CrW2N3 (chromium tungsten nitride) [Cmcm]; DFT (r2SCAN); mean atomic volume 10.2 Å3/atom
Mn5B2As [I4/mcm]; DFT (r2SCAN); magnetic moment 1.39 μ_B/atom
TiGe2O6 [P312]; hybrid DFT (HSE06); magnetic moment 0.00 μ_B/atom
Rh5Bi8 intermetallic [C2/m], (1 0 0) facet; RPBE; RPBE ΔE_ads(*C) 3.62 eV
Lu15W8MoO48 (lutetium tungsten molybdenum oxide) [P1]; HSEsol (remark: the magnetic order is undecided); maximum local moment m_max 1.56 μB; saturation magnetisation μ_0M_s 0.04 T
NaLa2NS2 [P-3m1]; DFT (r2SCAN); calculated E_gap 1.68 eV
PbGe53 [F-43m], element: Pb; r2SCAN, harmonic; lowest Γ-point optical phonon frequency (r2SCAN, negative if imaginary) 48 cm-1; r2SCAN maximum zone-center phonon frequency without the nonanalytic correction 293 cm-1; r²SCAN minimum phonon frequency (negative if imaginary, otherwise set to 0) 0 cm-1; phonon cutoff frequency from r2SCAN 293 cm-1; r²SCAN mean phonon frequency 188 cm-1; first phonon band gap edge ratio from r2SCAN (upper/lower, 1 when there is no gap) 1
Ba2ZrSe4 (barium zirconium selenide) [P42/ncm]; DFT (r2SCAN); magnetic moment 0.00 μ_B/atom